{"compound": "Hf4ZrRh", "space_group": "P4/mmm", "system": "(110) surface, 4.5 Å film", "method": "rMS-RPBEl", "DOS within ~0.2 eV of EF [states/eV per atom]": 1.020}
{"compound": "1T''-vanadium(IV) telluride", "system": "two-dimensional crystal, 2-layer-thick film", "method": "r2SCAN+D3(BJ)", "DOS within ~0.2 eV of EF [states/eV per atom]": 0.499, "electron spin polarization in an energy window around EF [%]": 63.44, "highest spin magnetic moment among all atomic sites [Bohr magnetons]": 1.801}